Simulation summary

Crystal	Symmetry	System	Functional	Crystal volume V at T = 1000 K from ab initio MD [Å^3/atom]
Mg3P2	Ia-3	temperature: 1000, phases: crystal	r2SCAN+rVV10	22.33